Calculated properties

Task: estimate the r²SCAN+rVV10 result for BaCuBiSb [P4/nmm].
Answer: average interband dielectric loss factor ε″ over the 800–2500 nm band 7.0

Task: estimate the DFT-r2SCAN result for scandium rhodium indium germanide (Sc3RhIn3Ge2) [P-62m, No. 189].
Answer: average interband dielectric loss factor ε″ over the 800–2500 nm band 16